Q: What does HSE06@PBE give for K3Au3Sb2 [R-3m, #166] (under uniaxial strain of +1.5% in the [0001] direction, other dimensions fixed)?
A: The calculated minimum direct energy gap is 1.631 eV.

Task: estimate the GGA-PBE result for beta-Sn3N4 [P63/m] (-1.5% uniaxial strain along [0001]).
Answer: strain energy 2.642 meV atom⁻¹ and σ_uniaxial (tensile > 0) -3.211 GPa

Task: estimate the SevenNet-l3i5 (machine-learned potential) result for Hf3Al3C5 [P63/mmc, #194] ((10-10) biaxial strain, ε = -1%).
Answer: volume 11.8 Å³ per atom

Task: estimate the r²SCAN result for Ba3Ti2SnO9 [Cmmm, #65] (remark: doubtful).
Answer: reciprocal of the direction-averaged inverse hole effective mass 1.276 m_0

Task: estimate the GGA-PBEsol result for Cu [Fm-3m, #225] (2.5 GPa).
Answer: lattice constant a 3.549 angstrom, volumetric mass density 9.443 g/cm3, average distance from each atom to its closest neighbor 2.510 angstrom, shortest bond length from Cu to its first coordination sphere 2.510 angstrom, longest Cu bond length in the first coordination shell 2.510 angstrom and ΔV/V -1.434 %
In the lab, Cu (fcc, Fm-3m) at ambient pressure shows a = 3.61 Å (298 K) and a density of 8.95 g/cm³ (293 K).

Task: estimate the GGA-PBEsol result for ScInSi2O7 [C2, #5] (6 GPa).
Answer: effective mass of electrons 0.52 m_0

Task: estimate the HSE result for Sr2ZrTiO6 [P4/mmm, #123].
Answer: calculated bandgap 3.24 eV

Task: estimate the PET-OMat-S (machine-learned potential) result for ilmenite-type LiNbO3 [R-3, #148] ((0001) biaxial strain, ε = +1.2%).
Answer: strain energy 2.891 meV atom⁻¹ and mean in-plane stress σ_∥ (positive = tensile) 3.285 GPa

Task: estimate the GGA-PBE result for a 2D sheet of CoBr2 (biaxial strain ε_∥ = +1.5%).
Answer: calculated bandgap 0.25 eV

Q: What does GGA-PBE give for AgAl [P-6m2, #187] (uniaxially strained by +1.6% along [0001]) (remark: doubtful)?
A: The strain energy is 1.869 meV atom⁻¹.

Q: What does r²SCAN give for RhCu2Al3 [Fmm2, #42] (5 GPa)?
A: The lattice constant a is 4.618 angstrom, the unit-cell edge length b is 9.097 angstrom, the c-axis lattice parameter is 7.591 angstrom, the volumetric mass density is 6.477 g/cm3, the average distance from each atom to its closest neighbor is 2.432 angstrom and the shortest bond length from Cu to its first coordination sphere is 2.309 angstrom.

Q: What does GGA-PBEsol give for V6PtPd [Pm-3, #200] ((001) biaxial strain, ε = -1.5%)?
A: The volumetric mass density is 9.582 g/cm3, the average distance from each atom to its closest neighbor is 2.414 angstrom, the shortest bond length from Pd to its first coordination sphere is 2.623 angstrom, the longest Pd bond length in the first coordination shell is 2.668 angstrom and the (001) out-of-plane strain is 1.062 %.